DFT results

Crystal	Space group	Case	Theory	Remark	Result
gas-phase dissociative ionization e⁻ + SbH2Et → SbHEt⁺ + H + 2 e⁻	-	-	r2SCAN-D4//ωB97X-D3(BJ)	not checked against measurements	thermochemical threshold energy at 0 K 10.51 eV
Si2N2O	Cmc21	N on O's site next to interstitial H, charge +1, spin 1/2, about Cs symmetry, nucleus: N with 1 H at 1.03 Å and 2 Si at 1.78 Å, part of the defect and with the most spin	r2SCAN on HSE06 geometries	in a test radical the isotropic part was over 25% off the all-electron value	isotropic ¹⁴N hyperfine coupling a 30.8 MHz; axial ¹⁴N hyperfine coupling b (A∥ = a + 2b) 26.7 MHz
CH3CH(CH3)NC(CH3)NC(CH)CH3(a) → CH3CH(CH3)NCCH3(a) + CH3C(CH)N(a), NiAl(110), Al/Ni termination	-	-	RPBE//rev-vdW-DF2	not checked against measurements	reaction energy (each species adsorbed separately) 0.16 eV
a free-standing (100) film of 6 cation layers cut from polar orthorhombic (Pca21) HfO2	-	polar axis c, with 2 × (O added as a peroxide) on each face per 25 Å² cell	one-shot HSE06 on r2SCAN+rVV10 orbitals and geometries	not checked against measurements; the k-mesh can miss a band edge	electron affinity (from the bulk band edge, mean of both faces) 3.65 eV
amorphous multicomponent oxide with In, Ga and Zn cations in a mole ratio of 2:1:2	-	O atom (bonded to 2 In and 1 Ga; 3.63 Å from the defect) at interstitial H (charge +1; as a hydroxyl; nearest metals Zn at 2.5 Å, Zn at 2.6 Å, In at 2.8 Å, Zn at 2.9 Å and Zn at 3.0 Å)	HSE06 on r2SCAN geometries	such values missed their lab check; a learned potential made the glass	quadrupole coupling C_Q of ¹⁷O 5.64 MHz
zinc-blende GaAs	-	As self-interstitial (As_i), charge 0, spin 1/2, about Cs symmetry, nucleus: Ga with 5 As at 2.44 to 2.72 Å, 2.72 Å from the atom with the most spin, mean of 2 alike	r2SCAN on HSE06 geometries	-	net spin on the atom (in its Voronoi cell) 0.009 electrons
amorphous multicomponent oxide with In, Ga and Zn cations in a mole ratio of 3:1:2	-	O atom (bonded to 2 In and 1 Zn; 3.76 Å from the defect) at interstitial H (charge +1; as a hydroxyl; nearest metals Zn at 2.5 Å, In at 2.5 Å, Zn at 2.7 Å, In at 2.8 Å and Ga at 3.5 Å)	HSE06 on r2SCAN geometries	such values missed their lab check; a learned potential made the glass; includes a lasting rearrangement of the glass	quadrupole coupling C_Q of ¹⁷O 5.73 MHz
one Ta atom on a substrate-free 1T-PtS2 single layer with an isolated S vacancy in the upper atomic plane of S	-	-	rev-vdW-DF2 on r2SCAN+rVV10 geometries	the same calculation in r2SCAN+rVV10 missed its lab check; a lower state that displaces an atom of the sheet isn't counted; a site away from the opening is lower	binding energy (at its deepest site, against the free atom, positive if bound) 7.94 eV